Simulation summary

| formula | symmetry | functional | remark | ΔH_mix relative to Zr3TiTe8 (R-3m) and Sn3TiTe8 (R-3m) [meV per atom] |
|---|---|---|---|---|
| monoclinic Zr2SnTiTe8 | C2/m | PET-MAD-S 1.6 (machine-learned potential) | doubtful: it includes the strain energy of another functional's geometry | 9.568 |
| monoclinic ZrSn2TiTe8 | C2/m | HSE06+D3(BJ) | doubtful: it includes the strain energy of another functional's geometry | 18.02 |